{"compound": "Cs2K5O2Br3", "space_group": "I4/mmm, No. 139", "method": "r2SCAN with spin–orbit coupling", "spin-orbit-induced spin splitting in the valence band [meV]": 0.00, "VB spin-splitting coefficient α [eV Å]": 0.00, "conduction-band spin splitting [meV]": 0.00, "CB spin-splitting coefficient α [eV Å]": 0.00}
{"compound": "YAgF4", "space_group": "P4/mmm, No. 123", "method": "r2SCAN with spin–orbit coupling", "spin-orbit-induced spin splitting in the valence band [meV]": 0.00, "VB spin-splitting coefficient α [eV Å]": 0.00, "conduction-band spin splitting [meV]": 0.00, "CB spin-splitting coefficient α [eV Å]": 0.00}
{"compound": "Ta3N5", "space_group": "Cmcm, No. 63", "method": "r2SCAN with spin–orbit coupling", "spin-orbit-induced spin splitting in the valence band [meV]": 0.00, "VB spin-splitting coefficient α [eV Å]": 0.00, "conduction-band spin splitting [meV]": 0.00, "CB spin-splitting coefficient α [eV Å]": 0.00}
{"compound": "AgTeS", "space_group": "P1", "method": "r2SCAN with spin–orbit coupling", "spin-orbit-induced spin splitting in the valence band [meV]": 62, "conduction-band spin splitting [meV]": 96}
{"compound": "Ca3Si8P14", "space_group": "P21/c, No. 14", "method": "r2SCAN with spin–orbit coupling", "spin-orbit-induced spin splitting in the valence band [meV]": 0.00, "VB spin-splitting coefficient α [eV Å]": 0.00, "conduction-band spin splitting [meV]": 0.00, "CB spin-splitting coefficient α [eV Å]": 0.00}
{"compound": "Tl3Y2ScTe6", "space_group": "C2/m", "method": "r2SCAN with spin–orbit coupling", "spin-orbit-induced spin splitting in the valence band [meV]": 0.00, "VB spin-splitting coefficient α [eV Å]": 0.00, "conduction-band spin splitting [meV]": 0.00, "CB spin-splitting coefficient α [eV Å]": 0.00}
{"compound": "C24H22FeN4O2", "space_group": "P-1, No. 2", "method": "r2SCAN with spin–orbit coupling", "spin-orbit-induced spin splitting in the valence band [meV]": 0.00, "VB spin-splitting coefficient α [eV Å]": 0.00, "conduction-band spin splitting [meV]": 0.00, "CB spin-splitting coefficient α [eV Å]": 0.00}
{"compound": "Tl2CeCu2S4", "space_group": "C2/m", "method": "r2SCAN with spin–orbit coupling", "spin-orbit-induced spin splitting in the valence band [meV]": 0.00, "VB spin-splitting coefficient α [eV Å]": 0.00, "conduction-band spin splitting [meV]": 0.00, "CB spin-splitting coefficient α [eV Å]": 0.00}